First-principles data

## monoclinic Zr2Pd3Cu4 (#12)
r²SCAN results
theoretical band gap: 0.00 eV

## orthorhombic La3AlC3 (#51)
HSE06 results
theoretical band gap: 0.00 eV